Simulation summary

Crystal  System  Functional  Remark  Result
adsorbed CH$_{3}$ on the (321) surface of molybdenum  1.11 nm² cell  RPBE//rev-vdW-DF2  -  mean adsorption energy per adsorbate (negative if bound) (10.8 per nm²) -1.44 eV
overlayer of CH$_{3}$ on Si-terminated C49-TiSi$_{2}$(021) (a < c < b setting)  1.36 nm² cell  optB88-vdW//rev-vdW-DF2  not checked against measurements; the surface itself rearranges; at best metastable in rev-vdW-DF2; may be far too high, as forms that rebuild the surface were set aside  mean adsorption energy per adsorbate (negative if bound) (9.6 per nm²) -2.14 eV; mean adsorption energy per adsorbate (negative if bound) (11.1 per nm²) -1.94 eV; mean adsorption energy per adsorbate (negative if bound) (11.8 per nm²) -1.71 eV
an adlayer of NO on Si-terminated TiSi(210) (axes b < c < a)  0.97 nm² cell  optB88-vdW//rev-vdW-DF2  not checked against measurements; the surface itself rearranges; a forced packing, past saturation  mean adsorption energy per adsorbate (negative if bound) (13.3 per nm²) -1.84 eV
adsorbed N(CH$_{3}$)$_{3}$ on the (0001) surface of ruthenium  1.02 nm² cell  RPBE//rev-vdW-DF2  at best metastable in rev-vdW-DF2  mean adsorption energy per adsorbate (negative if bound) (3.9 per nm²) 0.78 eV
adsorbed CH$_{3}$ on the (211) surface of iridium  1.09 nm² cell  RPBE//rev-vdW-DF2  the surface itself rearranges; at best metastable in rev-vdW-DF2; a forced packing, past saturation  mean adsorption energy per adsorbate (negative if bound) (13.7 per nm²) -0.73 eV
CH$_{3}$-covered Si-terminated CoSi$_{2}$(111)  1.12 nm² cell  r²SCAN+rVV10//rev-vdW-DF2  not checked against measurements; at best metastable in rev-vdW-DF2; a forced packing, past saturation  mean adsorption energy per adsorbate (negative if bound) (12.6 per nm²) -1.38 eV
adsorbed CH$_{2}$CHCHCH$_{2}$ on the (111) surface of rhodium  1.01 nm² cell  RPBE//rev-vdW-DF2  at best metastable in rev-vdW-DF2; a forced packing, past saturation  mean adsorption energy per adsorbate (negative if bound) (5.0 per nm²) 0.75 eV
CO* on Si-terminated IrSi(011) (axis setting b < a < c)  1.57 nm² cell  optB88-vdW//rev-vdW-DF2  not checked against measurements; lies above a mixture of thinner and denser layers in rev-vdW-DF2  mean adsorption energy per adsorbate (negative if bound) (6.4 per nm²) -1.25 eV; mean adsorption energy per adsorbate (negative if bound) (7.6 per nm²) -1.15 eV
adlayer of tmeda on Co/Si-terminated CoSi(100)  1.17 nm² cell, tmeda: tetramethylethylenediamine  RPBE//rev-vdW-DF2  not checked against measurements  mean adsorption energy per adsorbate (negative if bound) (0.9 per nm²) -0.16 eV; mean adsorption energy per adsorbate (negative if bound) (1.7 per nm²) 0.35 eV; mean adsorption energy per adsorbate (negative if bound) (2.6 per nm²) 0.47 eV
an adlayer of CH3 on Si-terminated Mo5Si3(110)  1.01 nm² cell  optB88-vdW//rev-vdW-DF2  not checked against measurements; the surface itself rearranges; at best metastable in rev-vdW-DF2; a forced packing, past saturation  mean adsorption energy per adsorbate (negative if bound) (13.9 per nm²) -1.13 eV
adlayer of cod on Al-terminated θ-CuAl2(001)  1.83 nm² cell, cod: 1,5-cyclooctadiene  r²SCAN+rVV10//rev-vdW-DF2  not checked against measurements; the surface itself rearranges; at best metastable in rev-vdW-DF2; a forced packing, past saturation  mean adsorption energy per adsorbate (negative if bound) (4.4 per nm²) 0.10 eV
an adlayer of NO on Si-terminated tetragonal WSi2(112)  1.24 nm² cell  rev-vdW-DF2  not checked against measurements  mean adsorption energy per adsorbate (negative if bound) (0.8 per nm²) -2.66 eV